Simulation summary

rhombohedral Al3GaInN5 (R3m, no. 160) by mBJ -> electron effective mass 0.35 electron masses
cubic ZnPbRb2F6 (Fm-3m, no. 225) by DFT-PBEsol -> volume 17.4 Å³ per atom